Computed values

Rh deposition on the Rh(211) surface by thermal ALD with CpRh(ethylene)2/O3/H2 cycles, doses: 10 Pa for 2 s then 100 Pa for 10 s then 100 Pa for 10 s, with 5 s purges; a mean-field microkinetic model on RPBE//rev-vdW-DF2 (worse than guessing on published processes) (remark: this model missed its lab check; every site acts as a step edge in the model; the precursor already loosens a ligand as it lands; the model has no sink for the precursor's carbon, so any that stays limits growth; saturation is unsure, as dense layers rebuild the surface; no growth of Rh; that may be false, as this functional puts deposition too far uphill; not yet steady); net areal density of Rh atoms added per cycle at 100 °C 0.060 atoms/nm²
thermal ALD of RhSi on Si-terminated MnP-type RhSi(011) (axes b < a < c) from RhH(PF3)4, then SiHCl3, then H2, doses: 10 Pa for 2 s then 100 Pa for 10 s then 100 Pa for 10 s, with 5 s purges; a mean-field microkinetic model on optB88-vdW//rev-vdW-DF2 (worse than guessing on published processes) (remark: this model missed its lab check; growth from the precursor alone may be false; no growth of RhSi, with solid RhP2 favoured; that may be false, as this functional puts deposition too far uphill; not yet steady); net areal density of Rh atoms added per cycle at 200 °C 0.035 atoms/nm²; net areal density of Si atoms added per cycle at 200 °C 0.035 atoms/nm²